Simulation summary

Cs4IrH6 (R-3c) by r²SCAN+rVV10 -> interband ε2 (0.5 eV) 4.4, interband ε2 (0.75 eV) 2.6, interband ε2 (1 eV) 1.6, interband ε2 (1.25 eV) 0.94, interband ε2 (1.5 eV) 0.24, interband ε2 (2 eV) 0.30